First-principles data

Task: estimate the DFT-PBEsol result for 2H-BaMnO3 [P63/mmc] (at 3 GPa) (remark: not the ground state).
Answer: ΔV/V -3.016 %